First-principles data

We ran r2SCAN on Be2Ge2AsP3 (C2, #5) and found that its clamped-ion permittivity ε∞ computed with the r2SCAN functional is 9.96. When TlIn2GaTe4 (I222) is calculated with r2SCAN, the clamped-ion permittivity ε∞ computed with the r2SCAN functional is 11.89. We ran r2SCAN on Ca4Al2Si2O11 (Cc, #9) and found that its clamped-ion permittivity ε∞ computed with the r2SCAN functional is 3.22. When TlYSe2 (R-3m) is calculated with r2SCAN, the clamped-ion permittivity ε∞ computed with the r2SCAN functional is 7.36. We ran r2SCAN on AcBN2 (P-1, #2) and found that its clamped-ion permittivity ε∞ computed with the r2SCAN functional is 5.77. We ran r2SCAN on CuMg2InS4 (I-42m, #121) and found that its clamped-ion permittivity ε∞ computed with the r2SCAN functional is 5.42. When BaBiZnF7 (P2_1/c, #14) is calculated with r2SCAN, the clamped-ion permittivity ε∞ computed with the r2SCAN functional is 2.73. When ilmenite ZnSnO3 is calculated with r2SCAN, the clamped-ion permittivity ε∞ computed with the r2SCAN functional is 4.25. We ran r2SCAN on KLi2BO3 (Pnma) and found that its clamped-ion permittivity ε∞ computed with the r2SCAN functional is 2.43. When alpha-BaSn(PO4)2 is calculated with r2SCAN, the clamped-ion permittivity ε∞ computed with the r2SCAN functional is 2.78. We ran r2SCAN on InAlP2 (P-4m2, #115) and found that its clamped-ion permittivity ε∞ computed with the r2SCAN functional is 8.34. We ran r2SCAN on Ga2Sb2C4N2H16S7 (C2/c, #15) and found that its clamped-ion permittivity ε∞ computed with the r2SCAN functional is 4.26. When BaPo (Fm-3m, #225) is calculated with r2SCAN, the clamped-ion permittivity ε∞ computed with the r2SCAN functional is 6.10. When Li12ZnNb14O42 (P1, #1) is calculated with r2SCAN, the clamped-ion permittivity ε∞ computed with the r2SCAN functional is 4.95. We ran r2SCAN on LiInS2 (Pna21) and found that its clamped-ion permittivity ε∞ computed with the r2SCAN functional is 4.58. When In2GeS4 (C2/m, #12) is calculated with r2SCAN, the clamped-ion permittivity ε∞ computed with the r2SCAN functional is 10.15. When scheelite-type YAsO4 is calculated with r2SCAN, the clamped-ion permittivity ε∞ computed with the r2SCAN functional is 3.69. We ran r2SCAN on Pb2Sb2O7 (Ima2, #46) and found that its clamped-ion permittivity ε∞ computed with the r2SCAN functional is 4.97. When Bi2OS2 (P4/nmm) is calculated with r2SCAN, the clamped-ion permittivity ε∞ computed with the r2SCAN functional is 13.47. We ran r2SCAN on Sr3Ga3NbSi2O14 (P321) and found that its clamped-ion permittivity ε∞ computed with the r2SCAN functional is 3.30. We ran r2SCAN on Ba2TiO4 (P21/c) and found that its clamped-ion permittivity ε∞ computed with the r2SCAN functional is 3.64. We ran r2SCAN on GaGeTe3 (P-31m) and found that its clamped-ion permittivity ε∞ computed with the r2SCAN functional is 13.93. When SrY2O4 (Pnma) is calculated with r2SCAN, the clamped-ion permittivity ε∞ computed with the r2SCAN functional is 3.87. When InGeSe (R-3m, #166) is calculated with r2SCAN, the clamped-ion permittivity ε∞ computed with the r2SCAN functional is 9.14.